Simulation summary

We ran SevenNet-0 (machine-learned potential) on Sc₂PCl (Fmmm) (remark: doubtful: it relaxed to a cell whose proportions differ from the given one's by over 8%) and found that its V/N is 20 Å³/atom.
We ran PET-MAD-S 1.6 (machine-learned potential) on Tl₂CdGeTe₄ (I-42m) and found that its lowest optical-branch frequency at the BZ center (negative for an imaginary mode) is 21.41 cm-1.
We ran PBE+D3(BJ) on Bi₂InSbTe₆ (R3m) (ε_biax = -1.2% in the (0001) plane) and found that its E_strained − E_unstrained is 1.857 meV per atom and its mean in-plane normal stress in the tension-positive convention is -0.777 GPa.
When PbBi₅ (P-62m) (at a pressure of 6 GPa) is calculated with PBEsol, the V/N is 28 Å³/atom.
We ran PBE on AuCuCd2Pb2 (F222) (+3% uniaxial strain along [001], other dimensions held) and found that its average distance from each atom to its closest neighbor is 2.922 angstrom, its minimum distance from Pb to its nearest neighbors is 3.100 angstrom and its distance from Pb to its farthest first-shell neighbor is 3.905 angstrom.
We ran rev-vdW-DF2 on 1T-TiSe₂ (ε_biax = +2% in the (0001) plane) and found that its lowest optical-branch frequency at the BZ center (negative for an imaginary mode) is 136.9 cm-1.
When CaSnO₃ (P4mm) is calculated with PBE+D3(BJ) (remark: doubtful: it includes the strain energy of another functional's geometry), the formation energy from the elements is -2.2 eV per atom.
When SbF₅ (P6₃/mmc) is calculated with r2SCAN, the average electron effective mass is 0.76 m_e.